First-principles data

Calculations on LiNa7O4 [P-43m] with LDA (VWN) (remark: doubtful: it includes the strain energy of another functional's geometry) yield an enthalpy of mixing ΔH_mix from the Fm-3m end members Li2O and Na2O of 44.22 meV per atom.